- MoSCl (F-43m), temperature: 300: r2SCAN+rVV10 lattice thermal conductivity along c at 300 K by the Boltzmann equation in r2SCAN 7.80 W/(m K)
- B1 AlN, temperature: 300, grain: 20: r²SCAN lattice thermal conductivity along c at 300 K by the Boltzmann equation in r2SCAN 75.33 W/(m K) [lab value: AlN (hexagonal, P63mc): thermal conductivity 285 W/(m K)]